ZnInGaO4 (space group R3m), Y on Ga's site, ordered model, neutral, 1e20 defects/cm³, 300 K, relaxation-time approximation
functional: r²SCAN + T-matrix and Boltzmann transport
remark: this method missed its lab check; the real, disordered material conducts heat much less well
phonon mean free path (below which 50% of the heat is carried): 200 nm